Calculated properties

DFT-LDA run on orthorhombic Pca2_1 ZrO2 doped with Si on 3.12% of the cation sites, with uncompensated vacancies on 1.56% of the O sites, 0 GPa, one Zr31SiO63 quasirandom supercell, lowest of the unconstrained ferroelectric switching paths found, 32 formula units (remark: not checked against measurements; may be too low; the saddle is unconfirmed; a path that begins at a vacancy wasn't tried) finished: switching barrier = 59.7 meV per formula unit
DFT-LDA run on polar orthorhombic (Pca21) HfO2 with Lu on 12.5% of the cation sites and Ta on 12.5% of the cation sites, stress-free, one quasi-random Hf24Lu4Ta4O64 cell, uniform polarization reversal with the polar and spacer layers swapping roles (remark: not checked against measurements; another path to the same state is lower) finished: switching barrier = 117.2 meV per formula unit
DFT-LDA run on vacancy-compensated Sr-doped Pca2₁ HfO2, Sr on 3.12% of cation sites and vacancies on 1.56% of O sites, (001) layer, -2% biaxial strain, one quasi-random Hf31SrO63 structure, lowest polarization-inversion path found with no constraint on the path, 32 formula units (remark: not checked against measurements; the path passes a structure below both polar states) finished: switching barrier = 30.5 meV per formula unit
DFT (r2SCAN) run on wurtzite GaN with Ca on 8.33% of the cation sites and Si on 8.33% of the cation sites, stress-free, one quasi-random Ga40Ca4Si4N48 cell, uniform polarization reversal through the layered hexagonal structure (remark: not checked against measurements) finished: switching barrier = 438.0 meV per formula unit, energy of the reversed state relative to the start, with the dopants left in place = 0.5 meV per formula unit, spontaneous polarization (half the charge switched along c) = 131.8 μC/cm²
r2SCAN+rVV10 run on wurtzite GaN with Li on 2.08% of the cation sites and Zr on 4.17% of the cation sites, stress-free, one quasi-random Ga45Zr2LiN48 cell, uniform polarization reversal through the layered hexagonal structure (remark: not checked against measurements) finished: switching barrier = 411.5 meV per formula unit, energy of the reversed state relative to the start, with the dopants left in place = -1.2 meV per formula unit, spontaneous polarization (half the charge switched along c) = 131.4 μC/cm²
DFT (r2SCAN) run on wurtzite GaN with B on 8.33% of the cation sites, (0001) film at -3% biaxial strain, one quasi-random Ga44B4N48 cell, lowest unconstrained path found for polarization reversal in 48 formula units (remark: not checked against measurements) finished: switching barrier = 121.3 meV per formula unit
DFT (PBEsol) run on vacancy-compensated Sr-doped Pca2₁ ZrO2, Sr on 3.12% of cation sites and vacancies on 1.56% of O sites, (111) epitaxial film, biaxial strain of -2%, alloy modelled by one Zr31SrO63 SQS, spatially uniform switching by oxygen transit through the metal planes, via Pbcm (remark: not checked against measurements) finished: switching barrier = 117.9 meV per formula unit, energy of the reversed state relative to the start, with the dopants left in place = -1.2 meV per formula unit, spontaneous polarization (half the charge switched along c) = 62.7 μC/cm²
DFT (PBEsol) run on vacancy-compensated Cr-doped Pca2₁ Hf0.5Zr0.5O2, Cr on 6.25% of cation sites and vacancies on 1.56% of O sites, 0 GPa, one Hf15Zr15Cr2O63 quasirandom supercell, lowest of the unconstrained ferroelectric switching paths found, 32 formula units (remark: not checked against measurements; the saddle is unconfirmed) finished: switching barrier = 37.7 meV per formula unit
HSE06 on r2SCAN+rVV10 geometries run on vacancy-compensated Ca-doped Pca2₁ Hf0.5Zr0.5O2, Ca on 3.12% of cation sites and vacancies on 1.56% of O sites, (111) film with εxx = εyy = +1% in the film plane, one Zr16Hf15CaO63 SQS supercell, all polar units switched together via the tetragonal phase (remark: not checked against measurements) finished: switching barrier = 40.3 meV per formula unit
r2SCAN+rVV10 run on polar o-HfO2 co-doped with cation-site Sc (6.25%) and anion-site F (3.12%), no applied stress, Hf30Sc2O62F2 quasirandom supercell (one configuration), homogeneous reversal via polar-spacer layer interchange (remark: not checked against measurements; another path to the same state is lower) finished: switching barrier = 104.0 meV per formula unit
DFT (PBEsol) run on polar orthorhombic (Pca21) ZrO2, (001) film at 0% biaxial strain, uniform polarization reversal with oxygen crossing the cation planes, through Pbcm (remark: not checked against measurements) finished: switching barrier = 137.2 meV per formula unit, spontaneous polarization (half the charge switched along c) = 66.2 μC/cm²
r2SCAN+rVV10 run on vacancy-compensated Cd-doped Pca2₁ ZrO2, Cd on 6.25% of cation sites and vacancies on 3.12% of O sites, zero pressure, single Zr30Cd2O62 SQS realization, uniform (no nucleation or domain walls) switching via Pbcm with through-plane O displacement past the cations (remark: not checked against measurements) finished: switching barrier = 126.9 meV per formula unit, energy of the reversed state relative to the start, with the dopants left in place = 0.2 meV per formula unit, spontaneous polarization (half the charge switched along c) = 62.4 μC/cm²
r2SCAN+rVV10 run on polar orthorhombic (Pca21) HfO2, (011) film at -1% biaxial strain, lowest unconstrained path found for polarization reversal in 32 formula units (remark: not checked against measurements) finished: switching barrier = 36.7 meV per formula unit
DFT (PBEsol) run on vacancy-compensated Sc-doped Pca2₁ Hf0.5Zr0.5O2, Sc on 6.25% of cation sites and vacancies on 1.56% of O sites, (111) epitaxial film, biaxial strain of +3%, alloy modelled by one Hf15Zr15Sc2O63 SQS, spatially uniform switching by oxygen transit through the metal planes, via Pbcm (remark: not checked against measurements) finished: switching barrier = 166.1 meV per formula unit, energy of the reversed state relative to the start, with the dopants left in place = -6.4 meV per formula unit, spontaneous polarization (half the charge switched along c) = 73.8 μC/cm²
HSE06 on r2SCAN+rVV10 geometries run on polar orthorhombic (Pca21) ZrO2 with La on 3.12% of the cation sites, Gd on 3.12% of the cation sites and compensating vacancies on 1.56% of the O sites, stress-free, one quasi-random Zr30LaGdO63 cell, uniform polarization reversal with oxygen crossing the cation planes, through Pbcm (remark: not checked against measurements) finished: switching barrier = 151.0 meV per formula unit
HSE06 on r2SCAN+rVV10 geometries run on polar orthorhombic (Pca21) HfO2 with Sc on 3.12% of the cation sites and Ta on 3.12% of the cation sites, stress-free, one quasi-random Hf30ScTaO64 cell, lowest unconstrained path found for polarization reversal in 32 formula units (remark: not checked against measurements) finished: switching barrier = 68.5 meV per formula unit
DFT (r2SCAN) run on Hf0.5Zr0.5O2 in the polar orthorhombic Pca2_1 structure with Y replacing 6.25% of the cations and O vacancies on 1.56% (compensating) and 3.12% (uncompensated) of the O sites, zero stress, single Hf15Zr15Y2O61 SQS, homogeneous polarization switching via the tetragonal phase (remark: not checked against measurements) finished: switching barrier = 42.5 meV per formula unit, energy of the reversed state relative to the start, with the dopants left in place = 20.7 meV per formula unit, spontaneous polarization (half the charge switched along c) = 46.2 μC/cm²
DFT (r2SCAN) run on wz-GaN with a cation-site La concentration of 16.7%, σ = 0, Ga40La8N48 SQS (one configuration), homogeneous P reversal, wurtzite → h-BN-like → inverted wurtzite (remark: not checked against measurements) finished: switching barrier = 400.2 meV per formula unit, energy of the reversed state relative to the start, with the dopants left in place = 9.4 meV per formula unit, spontaneous polarization (half the charge switched along c) = 119.5 μC/cm²
DFT (PBEsol) run on polar orthorhombic (Pca21) HfO2 with Sc on 6.25% of the cation sites and compensating vacancies on 1.56% of the O sites, (001) film at -3% biaxial strain, one quasi-random Hf30Sc2O63 cell, uniform polarization reversal with the polar and spacer layers swapping roles (remark: not checked against measurements) finished: switching barrier = 68.3 meV per formula unit, energy of the reversed state relative to the start, with the dopants left in place = 19.9 meV per formula unit, spontaneous polarization (half the charge switched along c) = 58.7 μC/cm²
DFT (r2SCAN) run on wz-ZnO with a cation-site Mg concentration of 33.3%, (0001) layer, +2% biaxial strain, one quasi-random Zn32Mg16O48 structure, lowest polarization-inversion path found with no constraint on the path, 48 formula units (remark: not checked against measurements) finished: switching barrier = 48.4 meV per formula unit
DFT-LDA run on wz-ZnO with a cation-site Mg concentration of 66.7%, σ = 0, Mg32Zn16O48 SQS (one configuration), homogeneous P reversal, wurtzite → h-BN-like → inverted wurtzite (remark: not checked against measurements) finished: switching barrier = 15.7 meV per formula unit, energy of the reversed state relative to the start, with the dopants left in place = -0.3 meV per formula unit
HSE06 on r2SCAN+rVV10 geometries run on vacancy-compensated Mg-doped Pca2₁ Hf0.5Zr0.5O2, Mg on 6.25% of cation sites and vacancies on 3.12% of O sites, zero pressure, single Hf15Zr15Mg2O62 SQS realization, uniform (no nucleation or domain walls) switching via Pbcm with through-plane O displacement past the cations (remark: not checked against measurements) finished: switching barrier = 180.6 meV per formula unit
DFT (r2SCAN) run on wz-AlN with a cation-site In concentration of 33.3%, (0001) layer, +3% biaxial strain, one quasi-random Al32In16N48 structure, lowest polarization-inversion path found with no constraint on the path, 48 formula units (remark: not checked against measurements) finished: switching barrier = 79.1 meV per formula unit
DFT (PBEsol) run on Ti-doped polar orthorhombic Hf0.5Zr0.5O2 (Pca2₁) with Ti on 6.25% of cation sites, (111) film with εxx = εyy = -2% in the film plane, one Hf15Zr15Ti2O64 SQS supercell, all polar units switched together via the tetragonal phase (remark: not checked against measurements) finished: switching barrier = 44.7 meV per formula unit, energy of the reversed state relative to the start, with the dopants left in place = -0.5 meV per formula unit, spontaneous polarization (half the charge switched along c) = 58.8 μC/cm²
r2SCAN+rVV10 run on polar orthorhombic (Pca21) ZrO2 with In on 12.5% of the cation sites and Nb on 12.5% of the cation sites, stress-free, one quasi-random Zr24In4Nb4O64 cell, uniform polarization reversal with the polar and spacer layers swapping roles (remark: not checked against measurements) finished: switching barrier = 37.0 meV per formula unit, energy of the reversed state relative to the start, with the dopants left in place = 0.9 meV per formula unit, spontaneous polarization (half the charge switched along c) = 53.1 μC/cm²
HSE06 on r2SCAN+rVV10 geometries run on vacancy-compensated Zn-doped Pca2₁ ZrO2, Zn on 6.25% of cation sites and vacancies on 3.12% of O sites, zero pressure, single Zr30Zn2O62 SQS realization, uniform (no nucleation or domain walls) switching via Pbcm with through-plane O displacement past the cations (remark: not checked against measurements; includes an atom's hop to another site) finished: switching barrier = 159.0 meV per formula unit
DFT (PBEsol) run on wurtzite GaN with Y on 8.33% of the cation sites, (0001) film at +3% biaxial strain, one quasi-random Ga44Y4N48 cell, lowest unconstrained path found for polarization reversal in 48 formula units (remark: not checked against measurements) finished: switching barrier = 81.8 meV per formula unit
r2SCAN+rVV10 run on vacancy-compensated Sc-doped Pca2₁ ZrO2, Sc on 6.25% of cation sites and vacancies on 1.56% of O sites, zero pressure, single Zr30Sc2O63 SQS realization, uniform (no nucleation or domain walls) switching via Pbcm with through-plane O displacement past the cations (remark: not checked against measurements) finished: switching barrier = 132.6 meV per formula unit, energy of the reversed state relative to the start, with the dopants left in place = 1.5 meV per formula unit, spontaneous polarization (half the charge switched along c) = 66.4 μC/cm²
DFT-LDA run on Sn-doped polar orthorhombic ZrO2 (Pca2₁) with Sn on 3.12% of cation sites, 0 GPa, one Zr31SnO64 quasirandom supercell, lowest of the unconstrained ferroelectric switching paths found, 32 formula units (remark: not checked against measurements) finished: switching barrier = 35.9 meV per formula unit
DFT-LDA run on wz-AlN with a cation-site Sc concentration of 25%, (0001) thin film, in-plane biaxial strain +1%, one Al36Sc12N48 quasirandom supercell, homogeneous ferroelectric switching along the path through the planar h-BN-like configuration (remark: not checked against measurements) finished: switching barrier = 170.3 meV per formula unit, energy of the reversed state relative to the start, with the dopants left in place = 3.5 meV per formula unit
DFT (PBEsol) run on polar orthorhombic (Pca21) ZrO2 with Ti on 6.25% of the cation sites, (111) film at -3% biaxial strain, one quasi-random Zr30Ti2O64 cell, uniform polarization reversal with the polar and spacer layers swapping roles (remark: not checked against measurements) finished: switching barrier = 21.0 meV per formula unit, energy of the reversed state relative to the start, with the dopants left in place = 0.0 meV per formula unit, spontaneous polarization (half the charge switched along c) = 62.1 μC/cm²
DFT-LDA run on polar orthorhombic (Pca21) ZrO2 with Sc on 6.25% of the cation sites and compensating vacancies on 1.56% of the O sites, (111) film at 0% biaxial strain, one quasi-random Zr30Sc2O63 cell, uniform polarization reversal with oxygen crossing the cation planes, through Pbcm (remark: not checked against measurements) finished: switching barrier = 137.7 meV per formula unit, energy of the reversed state relative to the start, with the dopants left in place = 1.4 meV per formula unit, spontaneous polarization (half the charge switched along c) = 66.4 μC/cm²